Within r2SCAN, the 121Sb Mössbauer parameters of NaSb(SO₄)₂ in C2/m is found to have an isomeric shift of Sb referred to InSb of -12.92 mm/s, a Mössbauer quadrupole coupling of antimony of -1.07 mm/s, a V_zz at the Sb nucleus of 2.44 ×10²¹ V/m² and an antimony electric field gradient (EFG) asymmetry parameter of 0.28.

Tl₃PaV₂Se₆ in C2/m was studied in HSE06, where its calculated band gap equals 1.4 eV.

Within r2SCAN, NbO2F in P-1 is found to have a Nb–O nearest-neighbor distance of 1.81 Å and a Nb–F nearest-neighbor distance of 1.97 Å.

Within r2SCAN, Na₃Pa₂TaN₆ in C2/m is found to have a calculated band gap of 1.9 eV.

Within r2SCAN shifted to the HSE06 gap, MgNbF₆ in C2/m is found to have a long-wavelength limit of the optical refractive index n_∞ of 1.47, a high-frequency relative permittivity of 2.15, a 589 nm refractive index of 1.49, a long-wavelength Δn of 0.011, an optical birefringence at 589 nm of 0.018 and an E_onset (direct absorption, α = 1/μm) of 2.40 eV.

LaAcCuS₄ in P2₁/m was studied in r2SCAN, where its interband imaginary permittivity ε″ at 3 eV equals 2.9 and its interband imaginary permittivity ε″ at 5 eV equals 7.6.

SrCdAs2O7 in P-1 was studied in r2SCAN, where its band gap pressure coefficient equals 31.9 meV/GPa, its calculated V(dE_g/dV) equals -2.37 eV, its calculated direct band gap deformation potential ∂E_g,dir/∂ln V equals -2.68 eV and its bulk modulus under hydrostatic loading equals 74.1 GPa.

Within r2SCAN, MgHfF6 in R-3 is found to have an E_f of -4.0 eV per atom.

Na₂PmHoSe₄ in P2/m was studied in r2SCAN+rVV10, where its Ho–Se nearest-neighbor distance equals 2.86 Å, its Pm–Se nearest-neighbor distance equals 2.92 Å and its Na–Se nearest-neighbor distance equals 2.98 Å.

Ta₅Ge₃ in I4/mcm was studied in r2SCAN, where its R at λ = 450 nm equals 45 %, its R at λ = 550 nm equals 50 %, its R at λ = 633 nm equals 51 % and its R at λ = 650 nm equals 52 %.

Within r2SCAN, La₂AuSn in P2₁/m is found to have a La 5d partial density of states at the Fermi level per eV per La atom of 1.18, a La 4f partial density of states at the Fermi level per eV per La atom of 0.097, an Au 5d partial density of states at the Fermi level per eV per Au atom of 0.074, a Sn 5s partial density of states at the Fermi level per eV per Sn atom of 0.016 and a Sn 5p partial density of states at the Fermi level per eV per Sn atom of 0.32.

LaTh₃As₄ in Cmmm was studied in r2SCAN+rVV10, where its lanthanum 5d occupation number per atom equals 2.1, its lanthanum 4f occupation number per atom equals 0.2, its normalized first moment of the occupied La 4f projected density of states about E_F equals -2.06 eV, its thorium 6d occupation number per atom equals 2.6, its thorium 5f occupation number per atom equals 0.5 and its normalized first moment of the occupied Th 5f projected density of states about E_F equals -2.03 eV.